Calculated properties

HfNiSrS₃ (space group P2₁/m, monoclinic)
functional: hybrid DFT (HSE06)
calculated band gap: 0.0 eV

ordered CdSe₀.₅S₀.₅ (space group P4̄m2, tetragonal)
functional: hybrid DFT (HSE06)
calculated band gap: 1.8 eV